- pseudomorphic Si0.5Ge0.5 layer on the Si(001) substrate, Ge atom (bonded to 2 Ge at 2.46 Å and 1 Si at 2.46 Å; 2.0 Å from the defect's centre; 6.5 Å into the Si0.5Ge0.5 from the interface) at a Ge vacancy (charge -1; spin moment 1 μB; 7.8 Å into the Si0.5Ge0.5 from the interface) in a stack: r²SCAN ΔSCF on HSE06 geometries (remark: atoms' shifts narrowly missed their lab check; one small model of the interface; the mean of any spin-split line) core-level Ge 2p binding-energy shift (relative to the mean line inside the Si0.5Ge0.5 without the defect) -0.77 eV
- monocation [Rh(SO4)(H2O)5]⁺ in water solution, octahedral, singlet, ligand bound by 1 sulfuryl O; ligand, in any protonation state: sulfate: B3LYP-D4/C-PCM with 12 explicit outer waters mean bond length from Rh to the ligand's sulfuryl O 2.026 Å, mean bond length from Rh to water 2.054 Å, number of hydrogen bonds donated to the outer waters 8, number of hydrogen bonds accepted from the outer waters 3
- decomposition of surface-bound Ir(CH2CHCH2)(CO)3 to surface-bound Ir(CH2CHCH)(CO)3 and H on Ir(111) with 7.4 coadsorbed O atoms per nm², A = 1.61 nm²: harmonic transition-state theory on r²SCAN+rVV10//rev-vdW-DF2 (remark: the same calculation in rev-vdW-DF2 missed its lab check on clean surfaces' barriers; a ligand is bound by another atom than usual; an adsorbed state may be short-lived; the barrier may be far too high, as the path may not begin at the reactant's lowest pose; may be too fast, as any rise to the separated fragments isn't counted) log10 of the forward rate constant in s⁻¹ (200 °C) 2.0, log10 of the forward rate constant in s⁻¹ (300 °C) 4.0, log10 of the forward rate constant in s⁻¹ (400 °C) 5.4
- F atom loss from gaseous SnF4(OH2) to form SnF3(OH2): CCSD(T)//ωB97X-D3(BJ) (remark: not checked against measurements) bond dissociation energy at 0 K 4.87 eV
- gallium(III) nitride, germanium dopant on a gallium site paired with a gallium vacancy, M_tot = 3 μ_B at q = +1, M_tot = 2 μ_B at q = 0: r²SCAN + one-dimensional multiphonon theory with HSE06 coupling (remark: the spin is unsure; from an extrapolated curve; such values missed their lab check badly, and real capture can be far faster) direct multiphonon capture cross-section at 300 K (hole capture at charge 0) 3.9e-15 cm²
- gaseous TeEtCl, name: chloro(ethyl)tellurium: binary-encounter-Bethe (BEB) theory on G0W0 levels//ωB97X-D3(BJ) (remark: not checked against measurements) electron-impact ionization rate coefficient (Maxwellian electrons, kT = 2 eV) 8e-16 m³/s, electron-impact ionization rate coefficient (Maxwellian electrons, kT = 3 eV) 5.1e-15 m³/s, electron-impact ionization rate coefficient (Maxwellian electrons, kT = 5 eV) 2.7e-14 m³/s, electron-impact ionization rate coefficient (Maxwellian electrons, kT = 10 eV) 1.2e-13 m³/s
- bare Pd(111), Mo atom (in C5MoO5; bonded to 4 C and O, and to 2 Pd of the surface) of reacted Mo(CO)6 (split into C5MoO5 (on Pd) and CO (on Pd)), coverage 0.95 per nm²: RPBE ΔSCF on r²SCAN+rVV10 geometries (remark: its lab check passed, but had no case like this; its calibration, in a metal, may not carry over; other products may be lower; less sure for a transition metal in a compound) core-level Mo 3d5/2 binding energy (from the Fermi level, calibrated to one measured line) 227.65 eV
- bare monoclinic ZrO2(-111) substrate, ordered monolayer of the carboxylic acid C8H8O2 (R-COOH → RCOO* + H*, R = benzyl, H* on a surface anion), molecular coverage 4.51 nm⁻², 2 per periodic cell: BEEF-vdW on rev-vdW-DF2 geometries (remark: this kind of calculation missed its lab check; such changes were mostly too negative) change in work function on coating (the step in the vacuum level, with no band bending) -0.64 eV
- gaseous GeCl2(OtBu), name: (tert-butoxo)dichlorogermanium: G0W0@ωB97X-D3(BJ)//ωB97X-D3(BJ) (remark: not checked against measurements) binding energy of occupied level 13 (counted from the highest, with levels of like energy grouped) 13.5 eV, binding energy of occupied level 14 (counted from the highest, with levels of like energy grouped) 13.6 eV, binding energy of occupied level 15 (counted from the highest, with levels of like energy grouped) 13.8 eV, binding energy of occupied level 16 (counted from the highest, with levels of like energy grouped) 14.0 eV, binding energy of occupied level 17 (counted from the highest, with levels of like energy grouped) 14.5 eV, binding energy of occupied level 18 (counted from the highest, with levels of like energy grouped) 15.7 eV
- the aqueous cleavage of the Ga-N bond of Ga(OH)2(H2O)-NHGa(OH)2(H2O) (a cluster model of GaN) by HF2⁻, 3 further explicit waters, etchant at 1 mol/L, a path on which the metal first binds the new group: ωB97M-V/SMD//B3LYP-D4 (remark: this method missed its lab check; includes the metal's uptake of water; the metal may hold too few waters; forms with a further bridge, which can be much lower, were left out) electronic energy of the first intermediate relative to the separated reactants (with the bond whole and a new group other than water on the metal) -99.9 kJ/mol, electronic energy of the third transition state relative to the separated reactants (Ga-N breaks) -67.3 kJ/mol
- amorphous In-Ga-Zn oxide (In:Ga:Zn = 3:1:1), O atom (bonded to 3 In and 1 Ga; 3.92 Å from the defect) at an O vacancy with one H 3.6 Å away (charge -1; as H on metal; the missing O was bonded to 3 In; the metals nearest to the vacant site are Ga at 1.7 Å, In at 1.7 Å, In at 2.3 Å, In at 3.1 Å and In at 3.1 Å): HSE06 on r²SCAN geometries (remark: such values missed their lab check; a learned potential made the glass; it may ionize in a larger cell; metals trap two of the electrons, and in HSE06 such forms are almost never as stable as charge +1) quadrupole coupling C_Q of ¹⁷O 1.92 MHz
- post-reaction complex of the ligand exchange GaH2F + AlH3 → GaH3 + AlH2F in the gas phase, singlet state: r²SCAN-D4//ωB97X-D3(BJ) (remark: not checked against measurements) enthalpy at 298 K relative to the separated reactants -214.9 kJ/mol
- amorphous La2Si2O7, reaction La-O + H2 → La-H + H-O of one molecule with one La-O bond, at one 2.53 Å bond picked as typical, with the attacked La bonded to 8 O, and the leaving O to 4 La at angles of 93°, 103° and 111° to the bond: transition-state theory on r²SCAN+rVV10 (remark: not checked against measurements; a learned potential made the glass; other bonds change too; may be several orders of magnitude too high; the search is unsure in glasses with a metal; counted from a lower form of the glass; no tunnelling or back reaction) log10 of the rate per bond in s⁻¹ (in equilibrium with the gas at 1 bar, 25 °C) -30.6
- bare monoclinic HfO2(001), surface Hf atom (bonded to 6 O, and to F of the adsorbate; 1.2 Å below the adsorbate-free surface's top heavy atom) beside reacted NF3 (split into N (on O) and 3 × F (on Hf)), coverage 0.95 per nm²: r²SCAN ΔSCF on r²SCAN+rVV10 geometries (remark: its lab check passed, but had no case like this; the surface is metastable, as it has a lower form; other products may be lower; less sure for a transition metal in a compound) core-level Hf 4f7/2 binding-energy shift (relative to the substrate's own line) 0.10 eV, initial-state part of the Hf 4f7/2 shift (relative to the substrate's own line) -0.11 eV, final-state (screening) part of the Hf 4f7/2 shift (relative to the substrate's own line) 0.21 eV
- a-InGaZnO (In:Ga:Zn = 1:2:1), O atom (bonded to 2 In and 1 Ga at 1.81 to 2.12 Å), defect-free, melt-quenched sample 5: r²SCAN with semicore states (remark: such values missed their lab check; a learned potential made the glass) quadrupole coupling C_Q of ¹⁷O 4.40 MHz
- CoSi2 (Fm-3m), free-standing 1.24 nm thick (100) film, 9 atomic layers, both faces Si-terminated, with 7.1 O atoms/nm² adsorbed in an ordered layer on the top face, 300 K, current along [001]: r2SCAN meta-GGA (remark: not checked against measurements; magnetic here, unlike the bulk, perhaps spuriously) ballistic conductance per width (Fermi level shifted by -0.2 eV) 9.72 G₀/nm, ballistic conductance per width (Fermi level shifted by -0.1 eV) 9.54 G₀/nm, ballistic conductance per width (Fermi level shifted by +0.1 eV) 8.45 G₀/nm, ballistic conductance per width (Fermi level shifted by +0.2 eV) 8.13 G₀/nm